Calculated properties

- InGaZnO₄ quenched into the amorphous state at 3 K ps⁻¹, O atom (bonded to 1 In, 1 Ga and 2 Zn at 1.94 to 2.20 Å), defect-free, quenched sample 2: LAK on r2SCAN geometries (remark: such values missed their lab check; a learned potential made the glass) quadrupole coupling C_Q of ¹⁷O -1.55 MHz